Calculated properties

Calculations on the jump of one solute Cu atom into a neighboring Au vacancy in Au (Fm-3m) (2.92 Å jump with fractional vector 0, 0.5, 0.5) with r2SCAN + a wind-force scattering model (remark: this method missed its lab check) yield an electron-wind coefficient K, the wind's effective charge times the resistivity (negative if pushed along the electron flow) (current along the jump) of -36 μΩ cm.

Calculations on the jump of one solute Zr atom into a neighboring Al vacancy in Al (Fm-3m, No. 225) (jump vector (0, 0.5, 0.5) in fractional coordinates, jump length 2.83 Å) with r2SCAN + a wind-force scattering model (remark: this method missed its lab check) yield an electron-wind coefficient K, the wind's effective charge times the resistivity (negative if pushed along the electron flow) (current along the jump) of -709 μΩ cm.

Calculations on the jump of one solute Al atom into a neighboring Ag vacancy in Ag (Fm-3m, No. 225) (jump vector (0, 0.5, 0.5) in fractional coordinates, jump length 2.9 Å) with r2SCAN + a wind-force scattering model (remark: this method missed its lab check) yield an electron-wind coefficient K, the wind's effective charge times the resistivity (negative if pushed along the electron flow) (current along the jump) of -279 μΩ cm.

With RPBE + a wind-force scattering model, we obtain for the jump of one solute Mo atom into a neighboring Ru vacancy in Ru (P6_3/mmc, No. 194) (jump vector (1, 1, 0) in fractional coordinates, jump length 2.7 Å) (remark: the same calculation in r2SCAN missed its lab check; its sign is often wrong in transition metals) an electron-wind coefficient K, the wind's effective charge times the resistivity (negative if pushed along the electron flow) (current along the jump) of 165 μΩ cm.

Calculations on the jump of one host Ti atom into a neighboring Ti vacancy in Al2Ti (Cmmm, No. 65) (initial and final sites 3.99 Å apart, fractional Δr = (0, 0, 1), lattice parameter a smaller than b) with PBEsol + a wind-force scattering model (remark: the same calculation in r2SCAN missed its lab check; its sign is often wrong in transition metals) yield an electron-wind coefficient K, the wind's effective charge times the resistivity (negative if pushed along the electron flow) (current along the jump) of -57 μΩ cm.

Calculations on the jump of one solute Ru atom into a neighboring Ta vacancy in Ta (Im-3m, No. 229) (jump vector (0.5, 0.5, 0.5) in fractional coordinates, jump length 2.86 Å) with PBEsol + a wind-force scattering model (remark: the same calculation in r2SCAN missed its lab check; its sign is often wrong in transition metals) yield an electron-wind coefficient K, the wind's effective charge times the resistivity (negative if pushed along the electron flow) (current along the jump) of 90 μΩ cm.

Calculations on the jump of one host Si atom into a neighboring Si vacancy in W5Si3 (I4/mcm, No. 140) (intra-sublattice jump on Si 4a, d = 2.47 Å, fractional Δr = (0, 0, -0.5)) with PBEsol + a wind-force scattering model (remark: the same calculation in r2SCAN missed its lab check; its sign is often wrong in transition metals) yield an electron-wind coefficient K, the wind's effective charge times the resistivity (negative if pushed along the electron flow) (current along the jump) of 25 μΩ cm.

With r2SCAN + a wind-force scattering model, we obtain for the jump of one host Nb atom into a neighboring Nb vacancy in Nb3Al (Pm-3n, No. 223) (jump vector (0.5, 0, 0) in fractional coordinates, jump length 2.59 Å) (remark: this method missed its lab check; the lattice has imaginary phonons in one or more functionals; the calculated sign isn't robust; its sign is often wrong in transition metals) an electron-wind coefficient K, the wind's effective charge times the resistivity (negative if pushed along the electron flow) (current along the jump) of -37 μΩ cm.

Calculations on the jump of one solute Mo atom into a neighboring W vacancy in W (Im-3m, No. 229) (jump vector (0.5, 0.5, 0.5) in fractional coordinates, jump length 2.74 Å) with RPBE + a wind-force scattering model (remark: the same calculation in r2SCAN missed its lab check; the calculated sign isn't robust; its sign is often wrong in transition metals) yield an electron-wind coefficient K, the wind's effective charge times the resistivity (negative if pushed along the electron flow) (current along the jump) of -2 μΩ cm.

With RPBE + a wind-force scattering model, we obtain for the jump of one host Al atom into a neighboring Al vacancy in Al3Zr (I4/mmm, No. 139) (tI16 Al3Zr-type cell, initial site 4d (Al), final site 4e (Al), separation 2.93 Å, jump vector (-0.5, 0, 0.12) in units of the lattice vectors) (remark: the same calculation in r2SCAN missed its lab check; the scattering model may not suit this case; its sign is often wrong in transition metals) an electron-wind coefficient K, the wind's effective charge times the resistivity (negative if pushed along the electron flow) (current along the jump) of -70 μΩ cm.

With LAK + a wind-force scattering model, we obtain for the jump of one host Al atom into a neighboring Al vacancy in Re2Al (I4/mmm) (4.22 Å jump with fractional vector -1, 1, 0) (remark: the same calculation in r2SCAN missed its lab check; its sign is often wrong in transition metals) an electron-wind coefficient K, the wind's effective charge times the resistivity (negative if pushed along the electron flow) (current along the jump) of 22 μΩ cm.

Calculations on the jump of one host Ni atom into a neighboring Ni vacancy in NiSi (Pnma, No. 62) (jump vector (-0.5, 0, 0.12) in fractional coordinates, jump length 2.64 Å) with r2SCAN + a wind-force scattering model (remark: this method missed its lab check; its sign is often wrong in transition metals) yield an electron-wind coefficient K, the wind's effective charge times the resistivity (negative if pushed along the electron flow) (current along the jump) of -191 μΩ cm and an electron-wind coefficient K, the wind's effective charge times the resistivity (negative if pushed along the electron flow) (current along a) of -157 μΩ cm.

With r2SCAN + a wind-force scattering model, we obtain for the jump of one host Cu atom into a neighboring Cu vacancy in Cu2Al3 (P-3m1, No. 164) (jump vector (1, 1, 0) in fractional coordinates, jump length 4.1 Å) (remark: this method missed its lab check; the jump passes through an intermediate minimum) an electron-wind coefficient K, the wind's effective charge times the resistivity (negative if pushed along the electron flow) (current along the jump) of -87 μΩ cm.

Calculations on the jump of one solute Pd atom into a neighboring Nb vacancy in Nb (Im-3m, No. 229) (jump vector (0.5, 0.5, 0.5) in fractional coordinates, jump length 2.86 Å) with LAK + a wind-force scattering model (remark: the same calculation in r2SCAN missed its lab check; its sign is often wrong in transition metals) yield an electron-wind coefficient K, the wind's effective charge times the resistivity (negative if pushed along the electron flow) (current along the jump) of 56 μΩ cm.

Calculations on the jump of one host Ni atom into a neighboring Ni vacancy in Ni2Si (Pnma, No. 62) (2.61 Å hop, Δr = (0.37, 0, 0.27) in fractional coordinates, Ni 4c site (NN Si, 2.32 Å) → Ni 4c site (NN Si, 2.29 Å)) with r2SCAN + a wind-force scattering model (remark: this method missed its lab check; its sign is often wrong in transition metals) yield an electron-wind coefficient K, the wind's effective charge times the resistivity (negative if pushed along the electron flow) (current along the jump) of -78 μΩ cm, an electron-wind coefficient K, the wind's effective charge times the resistivity (negative if pushed along the electron flow) (current along a) of -64 μΩ cm and an electron-wind coefficient K, the wind's effective charge times the resistivity (negative if pushed along the electron flow) (current along c) of -92 μΩ cm.

With RPBE + a wind-force scattering model, we obtain for the jump of one host Al atom into a neighboring Al vacancy in Ru2Al3 (I4/mmm) (2.77 Å jump with fractional vector 0, 0, -0.19, from the 2a Al site to the 4e Al site) (remark: the same calculation in r2SCAN missed its lab check; its sign is often wrong in transition metals) an electron-wind coefficient K, the wind's effective charge times the resistivity (negative if pushed along the electron flow) (current along the jump) of -83 μΩ cm.

With RPBE + a wind-force scattering model, we obtain for the jump of one host Si atom into a neighboring Si vacancy in IrSi (Pnma, No. 62) (jump vector (0, -1, 0) in fractional coordinates, jump length 3.27 Å) (remark: the same calculation in r2SCAN missed its lab check; the crystal distorts easily, so it may depend on the cell; may depend on the cell's size; its sign is often wrong in transition metals; the jump passes through an intermediate minimum) an electron-wind coefficient K, the wind's effective charge times the resistivity (negative if pushed along the electron flow) (current along the jump) of 474 μΩ cm.

With PBEsol + a wind-force scattering model, we obtain for the jump of one host Ir atom into a neighboring Ir vacancy in IrAl (Pm-3m, No. 221) (jump vector (1, 0, 0) in fractional coordinates, jump length 2.99 Å) (remark: the same calculation in r2SCAN missed its lab check; the calculated sign isn't robust; its sign is often wrong in transition metals) an electron-wind coefficient K, the wind's effective charge times the resistivity (negative if pushed along the electron flow) (current along the jump) of -33 μΩ cm.

With r2SCAN + a wind-force scattering model, we obtain for the jump of one solute Ga atom into a neighboring Rh vacancy in Rh (Fm-3m, No. 225) (jump vector (0, 0.5, 0.5) in fractional coordinates, jump length 2.69 Å) (remark: this method missed its lab check; its sign is often wrong in transition metals) an electron-wind coefficient K, the wind's effective charge times the resistivity (negative if pushed along the electron flow) (current along the jump) of 47 μΩ cm.

Calculations on the jump of one solute Cu atom into a neighboring Ir vacancy in Ir (Fm-3m, No. 225) (jump vector (0, 0.5, 0.5) in fractional coordinates, jump length 2.72 Å) with PBEsol + a wind-force scattering model (remark: the same calculation in r2SCAN missed its lab check; the calculated sign isn't robust; its sign is often wrong in transition metals) yield an electron-wind coefficient K, the wind's effective charge times the resistivity (negative if pushed along the electron flow) (current along the jump) of 4 μΩ cm.

With r2SCAN + a wind-force scattering model, we obtain for the jump of one host Si atom into a neighboring Si vacancy in PdSi (Pnma, No. 62) (jump vector (-0.35, -0.5, -0.14) in fractional coordinates, jump length 2.76 Å) (remark: this method missed its lab check; its sign is often wrong in transition metals) an electron-wind coefficient K, the wind's effective charge times the resistivity (negative if pushed along the electron flow) (current along the jump) of -130 μΩ cm, an electron-wind coefficient K, the wind's effective charge times the resistivity (negative if pushed along the electron flow) (current along a) of -88 μΩ cm and an electron-wind coefficient K, the wind's effective charge times the resistivity (negative if pushed along the electron flow) (current along b) of -192 μΩ cm.

With RPBE + a wind-force scattering model, we obtain for the jump of one host Al atom into a neighboring Al vacancy in Mo3Al (Pm-3n) (4.28 Å jump with fractional vector 0.5, 0.5, 0.5) (remark: the same calculation in r2SCAN missed its lab check; the scattering model may not suit this case; its sign is often wrong in transition metals) an electron-wind coefficient K, the wind's effective charge times the resistivity (negative if pushed along the electron flow) (current along the jump) of 145 μΩ cm.

With RPBE + a wind-force scattering model, we obtain for the jump of one host Ca atom into a neighboring Ca vacancy in Al2Ca (Fd-3m, No. 227) (jump vector (0.25, 0.25, 0.25) in fractional coordinates, jump length 3.46 Å) (remark: the same calculation in r2SCAN missed its lab check) an electron-wind coefficient K, the wind's effective charge times the resistivity (negative if pushed along the electron flow) (current along the jump) of -38 μΩ cm.

Calculations on the jump of one host Si atom into a neighboring Si vacancy in LuSi (Cmcm, No. 63) (jump vector (0, 0.16, -0.5) in fractional coordinates, jump length 2.47 Å) with PBEsol + a wind-force scattering model (remark: the same calculation in r2SCAN missed its lab check; its sign is often wrong in transition metals) yield an electron-wind coefficient K, the wind's effective charge times the resistivity (negative if pushed along the electron flow) (current along the jump) of 70 μΩ cm.

Calculations on the jump of one host Cu atom into a neighboring Cu vacancy in Cu3Al (Pmmn) (2.57 Å jump with fractional vector 0, -0.25, 0.5, from the 2b Cu site to the 4e Cu site, with the a axis shorter than b) with PBEsol + a wind-force scattering model (remark: the same calculation in r2SCAN missed its lab check) yield an electron-wind coefficient K, the wind's effective charge times the resistivity (negative if pushed along the electron flow) (current along the jump) of -126 μΩ cm.

Calculations on the jump of one host Si atom into a neighboring Si vacancy in NiSi2 (Fm-3m, No. 225) (jump vector (0, 0, 0.5) in fractional coordinates, jump length 2.69 Å) with PBEsol + a wind-force scattering model (remark: the same calculation in r2SCAN missed its lab check; the real crystal may never be dilute in its defects; its sign is often wrong in transition metals) yield an electron-wind coefficient K, the wind's effective charge times the resistivity (negative if pushed along the electron flow) (current along the jump) of -62 μΩ cm.

Calculations on the jump of one host Rh atom into a neighboring Rh vacancy in RhSi (P213) (2.89 Å jump with fractional vector -0.19, -0.31, 0.5) with r2SCAN + a wind-force scattering model (remark: this method missed its lab check; may be far off, as the crystal has few carriers; its sign is often wrong in transition metals) yield an electron-wind coefficient K, the wind's effective charge times the resistivity (negative if pushed along the electron flow) (current along the jump) of -176 μΩ cm.

Calculations on the jump of one host Al atom into a neighboring Al vacancy in Al3Nb (I4/mmm, No. 139) (initial site Al 2b, final site Al 4d, hop distance 2.88 Å, jump vector [-0.5, 0, -0.25] in crystal coordinates, Strukturbericht D0_22) with LAK + a wind-force scattering model (remark: the same calculation in r2SCAN missed its lab check; the scattering model may not suit this case; may be far off, as the crystal has few carriers; the calculated sign isn't robust; its sign is often wrong in transition metals) yield an electron-wind coefficient K, the wind's effective charge times the resistivity (negative if pushed along the electron flow) (current along the jump) of -41 μΩ cm.

Calculations on the jump of one host Al atom into a neighboring Al vacancy in Al5Mo (R-3c) (2.71 Å jump with fractional vector 0.34, 0, 0.08, from the 12c Al site to the 18e Al site) with r2SCAN + a wind-force scattering model (remark: this method missed its lab check; the calculated sign isn't robust; its sign is often wrong in transition metals) yield an electron-wind coefficient K, the wind's effective charge times the resistivity (negative if pushed along the electron flow) (current along the jump) of -16 μΩ cm, an electron-wind coefficient K, the wind's effective charge times the resistivity (negative if pushed along the electron flow) (current along c) of -33 μΩ cm and an electron-wind coefficient K, the wind's effective charge times the resistivity (negative if pushed along the electron flow) (current across c) of 10 μΩ cm.

Calculations on the jump of one host Al atom into a neighboring Al vacancy in Al3V (I4/mmm) (2.78 Å jump with fractional vector -0.5, 0, -0.25, from the 2b Al site to the 4d Al site, D022 structure) with RPBE + a wind-force scattering model (remark: the same calculation in r2SCAN missed its lab check; the scattering model may not suit this case; may be far off, as the crystal has few carriers; the calculated sign isn't robust; its sign is often wrong in transition metals) yield an electron-wind coefficient K, the wind's effective charge times the resistivity (negative if pushed along the electron flow) (current along the jump) of -24 μΩ cm.

Calculations on the jump of one host Ti atom into a neighboring Ti vacancy in TiSi (Pnma) (3.19 Å jump with fractional vector -0.35, 0.5, 0.26) with RPBE + a wind-force scattering model (remark: the same calculation in r2SCAN missed its lab check; may be far off, as the crystal has few carriers; its sign is often wrong in transition metals) yield an electron-wind coefficient K, the wind's effective charge times the resistivity (negative if pushed along the electron flow) (current along the jump) of -114 μΩ cm.

Calculations on the jump of one host Si atom into a neighboring Si vacancy in VSi2 (P6_222, No. 180) (jump vector (0.33, 0.65, 0) in fractional coordinates, jump length 2.56 Å) with LAK + a wind-force scattering model (remark: the same calculation in r2SCAN missed its lab check; the calculated sign isn't robust; its sign is often wrong in transition metals) yield an electron-wind coefficient K, the wind's effective charge times the resistivity (negative if pushed along the electron flow) (current along the jump) of 16 μΩ cm.